DFT results

Calculations on an Ir (110)/CoSi2 (110) stack, lattice match 4 with r2SCAN+rVV10 yield a work of separation of 4.96 J/m², a shortest distance across of 2.35 Å and a contact potential of 0.160 eV.

With r2SCAN+rVV10, we obtain for a CuBr (110)/LaRhO3 (100) stack, lattice match 2 a work of separation of 1.33 J/m², a shortest distance across of 1.84 Å and an interface dipole of -0.821 eV.